First-principles data

transition-state theory on optB88-vdW//r²SCAN+rVV10 predicts that the reaction [C4H7O]* + MoO2Cl2 → Cl* + [C4H7O]MoO2Cl* at a full inhibitor layer of butanal (bound by butanal → C4H7O* + ½ H2; 3.8 per nm²) on bare Ru(0001) surface (at a gas pressure of 10 Pa, in a 1.57 nm² simulation cell) (remark: not checked against measurements; from a constrained structure, not a true saddle; the product can fall back, so it assumes a further step that takes 1 s; with estimated vibrations) has a log10 of the net rate per site in s⁻¹, ignoring competing reactions (250 °C) of 3.7, a log10 of the net rate per site in s⁻¹, ignoring competing reactions (400 °C) of 0.2 and a log10 of the net rate per site in s⁻¹, ignoring competing reactions (550 °C) of -2.3. transition-state theory on optB88-vdW//r²SCAN+rVV10 predicts that the reaction Mo(CO)6 → Mo(CO)5* + CO* at a full inhibitor layer of (dimethylamino)dimethyl(octyl)silane (bound by SiMe2(nOct)(NMe2) → SiC11H26N* + CH3*; 1.3 per nm²), less one molecule per cell, on bare W(110) surface (at a gas pressure of 10 Pa, in a 1.48 nm² simulation cell) (remark: not checked against measurements; an upper limit; with estimated vibrations) has a log10 of the net rate per site in s⁻¹, ignoring competing reactions (150 °C) of 4.2, a log10 of the net rate per site in s⁻¹, ignoring competing reactions (250 °C) of 4.2 and a log10 of the net rate per site in s⁻¹, ignoring competing reactions (350 °C) of 4.1. transition-state theory on optB88-vdW//r²SCAN+rVV10 gives the reaction RuCpEt(CO)2 → Ru(C5H5)(CO)2* + Et* (RuCpEt(CO)2 = dicarbonyl(cyclopentadienyl)(ethyl)ruthenium) on bare Co(0001) surface (at a gas pressure of 10 Pa, in a 0.84 nm² simulation cell) (remark: r2SCAN+rVV10 missed its lab check on sticking probabilities; a lower path may exist; a structure isn't fully relaxed; with estimated vibrations) a log10 of the net rate per site in s⁻¹, ignoring competing reactions (150 °C) of 4.2, a log10 of the net rate per site in s⁻¹, ignoring competing reactions (250 °C) of 4.2, a log10 of the net rate per site in s⁻¹, ignoring competing reactions (350 °C) of 4.1 and a log10 of the net rate per site in s⁻¹, ignoring competing reactions (450 °C) of 4.0. transition-state theory on r²SCAN+rVV10 gives the reaction [C2H3O2]* + HfCp(OMe)3 → OMe* + [C2H3O2]Hf(C5H5)(OMe)2* (HfCp(OMe)3 = (cyclopentadienyl)trimethoxohafnium) at a full inhibitor layer of acetic acid (bound by AcOH → C2H3O2* + ½ H2; 6.7 per nm²), less one molecule per cell, on bare Cu(111) surface (at a gas pressure of 10 Pa, in a 1.48 nm² simulation cell) (remark: not checked against measurements; the product can fall back, so it assumes a further step that takes 1 s; with estimated vibrations) a log10 of the net rate per site in s⁻¹, ignoring competing reactions (150 °C) of -7.9, a log10 of the net rate per site in s⁻¹, ignoring competing reactions (250 °C) of -9.4 and a log10 of the net rate per site in s⁻¹, ignoring competing reactions (350 °C) of -10.5. transition-state theory on r²SCAN+rVV10 predicts that the reaction N-H* + HfCl4 → N-HfCl3* + HCl at a full inhibitor layer of (3-aminopropyl)triethoxysilane (bound by APTES → SiC9H22NO3* + H*; 1.7 per nm²) on amorphous Si3N4 with 4.3 NH2 and 4.3 NH per nm² (1.16 nm² cell, gas at 10 Pa) (remark: not checked against measurements; its edge-sharing tetrahedra may be unusually reactive; one patch of a glass that a learned potential made; other bonds change too; the reference layer relaxed to a lower form; the slab has a lower form; with estimated vibrations) has a log10 of the net rate per site in s⁻¹, ignoring competing reactions (150 °C) of -5.7, a log10 of the net rate per site in s⁻¹, ignoring competing reactions (250 °C) of -1.8 and a log10 of the net rate per site in s⁻¹, ignoring competing reactions (350 °C) of 0.8. transition-state theory on ωB97M-V//r²SCAN+rVV10 predicts that the reaction Mo(cht)(CO)3 → Mo(cht)(CO)2* + CO (Mo(cht)(CO)3 = tricarbonyl(cycloheptatriene)molybdenum) on amorphous HfO2 with 6.7 OH per nm² (1.19 nm² cell, gas at 10 Pa) (remark: r2SCAN+rVV10 missed its lab check on sticking probabilities; one patch of a glass that a learned potential made; the saddle may be that of another motion) has a log10 of the net rate per site in s⁻¹, ignoring competing reactions (150 °C) of -5.8, a log10 of the net rate per site in s⁻¹, ignoring competing reactions (250 °C) of -5.0, a log10 of the net rate per site in s⁻¹, ignoring competing reactions (350 °C) of -4.6 and a log10 of the net rate per site in s⁻¹, ignoring competing reactions (450 °C) of -4.3. transition-state theory on ωB97M-V//r²SCAN+rVV10 predicts that the reaction RuEt(CO)2* + H2 → RuH(CO)2* + C2H6 on amorphous Al2O3 with 7.2 OH per nm², carrying the product of O-H* + RuCpEt(CO)2 → O-RuEt(CO)2* + CpH (1.11 nm² cell, gas at 10 Pa) (remark: not checked against measurements; a higher saddle may lie on the way; one patch of a glass that a learned potential made; the precursor's own reaction is doubtful; the slab has a lower form) has a log10 of the net rate per site in s⁻¹, ignoring competing reactions (150 °C) of -2.7, a log10 of the net rate per site in s⁻¹, ignoring competing reactions (250 °C) of -1.8, a log10 of the net rate per site in s⁻¹, ignoring competing reactions (350 °C) of -1.1 and a log10 of the net rate per site in s⁻¹, ignoring competing reactions (450 °C) of -0.6. transition-state theory on r²SCAN+rVV10 gives the reaction [C6H6N]* + InMe3 → Me* + [C6H6N]InMe2 (InMe3 = trimethylindium) at a full inhibitor layer of aniline (bound by aniline → C6H6N* + ½ H2; 4.5 per nm²) on bare TiN(100) slab (at a gas pressure of 10 Pa, in a 1.78 nm² simulation cell) (remark: not checked against measurements; no saddle was found; the products lie above the transition state; with estimated vibrations) a log10 of the net rate per site in s⁻¹, ignoring competing reactions (150 °C) of -16.7, a log10 of the net rate per site in s⁻¹, ignoring competing reactions (250 °C) of -12.5 and a log10 of the net rate per site in s⁻¹, ignoring competing reactions (350 °C) of -9.7. transition-state theory on optB88-vdW//r²SCAN+rVV10 gives the reaction O-H* + HfCl4 → O-HfCl3* + HCl at a full inhibitor layer of benzoic acid (bound by PhCOOH + OH* → C7H5O2* + H2O; 3.4 per nm²), less one molecule per cell, on non-crystalline SiO2 with 4.1 surface OH groups per square nanometer (at a gas pressure of 10 Pa, in a 1.45 nm² simulation cell) (remark: not checked against measurements; one patch of a glass that a learned potential made; the slab has a lower form; with estimated vibrations) a log10 of the net rate per site in s⁻¹, ignoring competing reactions (150 °C) of 0.3, a log10 of the net rate per site in s⁻¹, ignoring competing reactions (250 °C) of 2.6 and a log10 of the net rate per site in s⁻¹, ignoring competing reactions (350 °C) of 2.8. transition-state theory on r²SCAN+rVV10 gives the reaction Ru(EtCp)* + H2 → RuH* + EtCpH on hydroxylated monoclinic ZrO2(-111), with 4.5 bridging OH per nm², carrying the product of O-H* + Ru(EtCp)(dmpd) → O-Ru(EtCp)* + Hdmpd (1.33 nm² cell, gas at 10 Pa) (remark: not checked against measurements; a barrierless path may exist; from a constrained structure, not a true saddle; includes a rearrangement of the surface; with estimated vibrations) a log10 of the net rate per site in s⁻¹, ignoring competing reactions (150 °C) of -26.4, a log10 of the net rate per site in s⁻¹, ignoring competing reactions (250 °C) of -19.9, a log10 of the net rate per site in s⁻¹, ignoring competing reactions (350 °C) of -15.5 and a log10 of the net rate per site in s⁻¹, ignoring competing reactions (450 °C) of -12.3. transition-state theory on optB88-vdW//r²SCAN+rVV10 predicts that the reaction Ru(dmbd)(CO)3 → C9H9O3Ru* + H* (by C-H scission, with the H going to the surface's N; Ru(dmbd)(CO)3 = tricarbonyl(2,3-dimethylbutadiene)ruthenium) on pristine cubic TaN(100), distorted (at a gas pressure of 10 Pa, in a 1.54 nm² simulation cell) (remark: r2SCAN+rVV10 missed its lab check on sticking probabilities; a structure isn't fully relaxed; includes a rearrangement of the surface; its electronic state is in doubt; the adsorbed molecule has a nearly broken bond; the ideal slab's distortion is peculiar to this cell; the product can fall back, so it assumes a further step that takes 1 s; with estimated vibrations) has a log10 of the net rate per site in s⁻¹, ignoring competing reactions (150 °C) of -10.4, a log10 of the net rate per site in s⁻¹, ignoring competing reactions (250 °C) of -8.3, a log10 of the net rate per site in s⁻¹, ignoring competing reactions (350 °C) of -6.8 and a log10 of the net rate per site in s⁻¹, ignoring competing reactions (450 °C) of -5.8. transition-state theory on rev-vdW-DF2//r²SCAN+rVV10 predicts that the reaction O-H* + Ru(EtCp)2 → O-Ru(EtCp)* + EtCpH (Ru(EtCp)2 = bis(ethylcyclopentadienyl)ruthenium) at a full inhibitor layer of aniline (bound by aniline + OH* → C6H6N* + H2O; 4.9 per nm²), less one molecule per cell, on (0001) facet of wurtzite-type ZnO bearing 5.6 bridging hydroxyl (OH) groups per square nanometer (at a gas pressure of 10 Pa, in a 1.44 nm² simulation cell) (remark: not checked against measurements; from a constrained structure, not a true saddle; the final products' energy is unknown; the polar slab has an unscreened field; with estimated vibrations) has a log10 of the net rate per site in s⁻¹, ignoring competing reactions (150 °C) of -61.8, a log10 of the net rate per site in s⁻¹, ignoring competing reactions (250 °C) of -50.3 and a log10 of the net rate per site in s⁻¹, ignoring competing reactions (350 °C) of -42.4. transition-state theory on r²SCAN+rVV10 predicts that the reaction Ru(EtCp)2 → C14H17Ru* + H* (by C-H scission; Ru(EtCp)2 = bis(ethylcyclopentadienyl)ruthenium) at a full inhibitor layer of (dimethylamino)trimethylsilane (bound by SiMe3(NMe2) + H* → SiC3H9* + C2H7N; 2.7 per nm²), less one molecule per cell, on a-MoO3 surface (4.1 OH nm⁻²) representing the native oxide of molybdenum (at a gas pressure of 10 Pa, in a 1.46 nm² simulation cell) (remark: not checked against measurements; a lower path may exist; a surface atom is drawn up, over an unknown barrier; from a constrained structure, not a true saddle; one patch of a glass that a learned potential made; the product can fall back, so it assumes a further step that takes 1 s; with estimated vibrations) has a log10 of the net rate per site in s⁻¹, ignoring competing reactions (150 °C) of -11.9, a log10 of the net rate per site in s⁻¹, ignoring competing reactions (250 °C) of -12.3 and a log10 of the net rate per site in s⁻¹, ignoring competing reactions (350 °C) of -12.5. transition-state theory on optB88-vdW//r²SCAN+rVV10 predicts that the reaction C6H11* + H2O → C6H12O + H* at a full inhibitor layer of 3-hexyne (bound by hexyne + H* → C6H11*; 2.8 per nm²) on wurtzite CoO(0001) with 5.7 bridging OH per nm² (a model of cobalt's native oxide) (1.40 nm² cell, gas at 10 Pa) (remark: r2SCAN+rVV10 missed its lab check on layers' densities and losses; a higher saddle may lie on the way; a lower path may exist; includes a rearrangement of the surface; this method nearly closes the oxide's gap; with estimated vibrations) has a log10 of the net rate per site in s⁻¹, ignoring competing reactions (150 °C) of -14.5, a log10 of the net rate per site in s⁻¹, ignoring competing reactions (250 °C) of -11.6, a log10 of the net rate per site in s⁻¹, ignoring competing reactions (350 °C) of -9.6 and a log10 of the net rate per site in s⁻¹, ignoring competing reactions (450 °C) of -8.1. transition-state theory on rev-vdW-DF2//r²SCAN+rVV10 predicts that the reaction C12H28NSi* → CH2* + C11H26NSi* at a full inhibitor layer of (dimethylamino)dimethyl(octyl)silane (bound by SiMe2(nOct)(NMe2) → SiC12H28N* + ½ H2; 2.6 per nm²) on bare Mo(110) surface (1.54 nm² of surface per supercell) (remark: r2SCAN+rVV10 missed its lab check on layers' densities and losses; an unconfirmed saddle; faster ways of decomposing weren't searched; the product can fall back, so it assumes a further step that takes 1 s; the products may lie far above their lowest places; with estimated vibrations) has a log10 of the net rate per site in s⁻¹, ignoring competing reactions (150 °C) of -3.2, a log10 of the net rate per site in s⁻¹, ignoring competing reactions (250 °C) of -2.6, a log10 of the net rate per site in s⁻¹, ignoring competing reactions (350 °C) of -2.2 and a log10 of the net rate per site in s⁻¹, ignoring competing reactions (450 °C) of -1.9. transition-state theory on r²SCAN+rVV10 gives the reaction O-H* + Ru(tmm)(CO)3 → O-Ru(CO)3(tmm·H)* (Ru(tmm)(CO)3 = tricarbonyl(trimethylenemethane)ruthenium) at a full inhibitor layer of aniline (bound by aniline + OH* → C6H6N* + H2O; 4.3 per nm²) on amorphous InGaZnO4 with 6.9 OH per nm² (1.16 nm² cell, gas at 10 Pa) (remark: not checked against measurements; from a constrained structure, not a true saddle; one patch of a glass that a learned potential made; the final products' energy is unknown; the slab has a lower form; with estimated vibrations) a log10 of the net rate per site in s⁻¹, ignoring competing reactions (150 °C) of -36.6, a log10 of the net rate per site in s⁻¹, ignoring competing reactions (250 °C) of -29.7 and a log10 of the net rate per site in s⁻¹, ignoring competing reactions (350 °C) of -25.1. transition-state theory on optB88-vdW//r²SCAN+rVV10 predicts that the reaction O-H* + Ru(dmbd)(CO)3 → O-Ru(CO)3(dmbd·H)* (Ru(dmbd)(CO)3 = tricarbonyl(2,3-dimethylbutadiene)ruthenium) on Si(100)-(2×1), with one OH and one H on each dimer, and every OH on the same side of the row (1.18 nm² cell, gas at 10 Pa) (remark: r2SCAN+rVV10 missed its lab check on sticking probabilities; the product can fall back, so it assumes a further step that takes 1 s; the saddle may be that of another motion) has a log10 of the net rate per site in s⁻¹, ignoring competing reactions (150 °C) of -9.4, a log10 of the net rate per site in s⁻¹, ignoring competing reactions (250 °C) of -10.6, a log10 of the net rate per site in s⁻¹, ignoring competing reactions (350 °C) of -11.3 and a log10 of the net rate per site in s⁻¹, ignoring competing reactions (450 °C) of -11.9. transition-state theory on rev-vdW-DF2//r²SCAN+rVV10 predicts that the reaction MoO2Cl2 → MoO2Cl* + Cl* (opening one of the surface's Si-Ge bonds) on Si0.5Ge0.5(100), with OH on each dimer's Si and H on its Ge, on alternate sides of the row (1.22 nm² cell, gas at 10 Pa) (remark: this method missed its lab check on sticking probabilities; a lower, reacted state exists; a structure isn't fully relaxed; its electronic state is in doubt; one random arrangement of the alloy; other bonds change too; the product can fall back, so it assumes a further step that takes 1 s; with estimated vibrations) has a log10 of the net rate per site in s⁻¹, ignoring competing reactions (150 °C) of -5.1, a log10 of the net rate per site in s⁻¹, ignoring competing reactions (250 °C) of -6.9, a log10 of the net rate per site in s⁻¹, ignoring competing reactions (350 °C) of -8.0 and a log10 of the net rate per site in s⁻¹, ignoring competing reactions (450 °C) of -8.8. transition-state theory on r²SCAN+rVV10 predicts that the reaction RuO4 → RuO3* + O* on bare Rh(111) surface (at a gas pressure of 10 Pa, in a 0.99 nm² simulation cell) (remark: this method missed its lab check on sticking probabilities; a bond of the adsorbed molecule is much longer than in the gas; a higher saddle may lie on the way; a lower path may exist; r2SCAN+rVV10's magnetism here may be an artefact) has a log10 of the net rate per site in s⁻¹, ignoring competing reactions (150 °C) of 4.3, a log10 of the net rate per site in s⁻¹, ignoring competing reactions (250 °C) of 4.3, a log10 of the net rate per site in s⁻¹, ignoring competing reactions (350 °C) of 4.2 and a log10 of the net rate per site in s⁻¹, ignoring competing reactions (450 °C) of 4.2.